At the rSCAN level, BiO2 (space group I41/amd) (remark: doubtful: it includes the strain energy of another functional's geometry) shows a relative energy (rutile phase = 0) of 29.77 meV atom⁻¹.

At the RPA@r2SCAN level, rutile-type PdF2 (space group P42/mnm) (started as Pnnm) shows a relative energy (rutile phase = 0) of 0.74 meV atom⁻¹.